[r2SCAN] YZrPt6 (space group P4/mmm, tetragonal): interband ε2 (0.5 eV) = 10, interband ε2 (0.75 eV) = 11, interband ε2 (1 eV) = 8.5, interband ε2 (1.25 eV) = 17, interband ε2 (1.5 eV) = 16, interband ε2 (2 eV) = 37
[r2SCAN] ScZr4N5 (space group I4/m, tetragonal): interband ε2 (0.5 eV) = 81, interband ε2 (0.75 eV) = 25, interband ε2 (1 eV) = 8.0, interband ε2 (1.25 eV) = 3.6, interband ε2 (1.5 eV) = 1.9, interband ε2 (2 eV) = 0.76
[r2SCAN] Zr6AgIn (space group Pm-3, cubic): interband ε2 (0.5 eV) = 80, interband ε2 (0.75 eV) = 82, interband ε2 (1 eV) = 57, interband ε2 (1.25 eV) = 49, interband ε2 (1.5 eV) = 39, interband ε2 (2 eV) = 20
[r2SCAN] Ca2PtGa2 (space group C2/m, monoclinic): interband ε2 (0.5 eV) = 69, interband ε2 (0.75 eV) = 43, interband ε2 (1 eV) = 31, interband ε2 (1.25 eV) = 21, interband ε2 (1.5 eV) = 16, interband ε2 (2 eV) = 14
[r2SCAN] SrLa5In6 (space group Immm, orthorhombic): interband ε2 (3 eV) = 8.6, interband ε2 (5 eV) = 4.7
[r2SCAN] BaAgZn (space group P-6m2, hexagonal): interband ε2 (0.5 eV) = 35, interband ε2 (0.75 eV) = 31, interband ε2 (1 eV) = 38, interband ε2 (1.25 eV) = 22, interband ε2 (1.5 eV) = 14, interband ε2 (2 eV) = 9.1
[r2SCAN] Mg8PtZn2 (space group C2/m, monoclinic): interband ε2 (3 eV) = 6.8, interband ε2 (5 eV) = 2.1
[r2SCAN] IrPtIn2 (space group P4/mmm, tetragonal): interband ε2 (0.5 eV) = 16, interband ε2 (0.75 eV) = 18, interband ε2 (1 eV) = 20, interband ε2 (1.25 eV) = 18, interband ε2 (1.5 eV) = 15, interband ε2 (2 eV) = 13
[r2SCAN] YAgIn2 (space group I4/mmm, tetragonal): interband ε2 (0.5 eV) = 54, interband ε2 (0.75 eV) = 51, interband ε2 (1 eV) = 52, interband ε2 (1.25 eV) = 46, interband ε2 (1.5 eV) = 31, interband ε2 (2 eV) = 22
[r2SCAN] Pd5AuSn4 (space group Immm): interband ε2 (3 eV) = 10, interband ε2 (5 eV) = 6.6
[r2SCAN+rVV10] CsInH (space group R-3m, rhombohedral): interband ε2 (3 eV) = 5.6, interband ε2 (5 eV) = 4.4
[r2SCAN] CaZrNi2 (space group P4/mmm, tetragonal): interband ε2 (3 eV) = 8.9, interband ε2 (5 eV) = 9.7